| crystal | symmetry | method | lowest optical phonon at the zone centre (negative if imaginary) [cm⁻¹] |
|---|---|---|---|
| Nb5Ta2 | R-3m, #166 | MACE-MPA-0 (machine-learned potential) | 86.33 |